{"compound": "alpha-dysprosium sesquisulfide", "method": "HSE06 with spin-orbit coupling where it matters, at 300 K", "remark": "without spin-orbit coupling", "hole density-of-states effective mass (HSE06) [mₑ]": 0.76}
{"compound": "Ca3MgTe4", "space_group": "Cmmm", "system": "carriers: holes", "method": "HSE06 with spin-orbit coupling where it matters, at 300 K", "hole density-of-states effective mass (HSE06) [mₑ]": 0.61}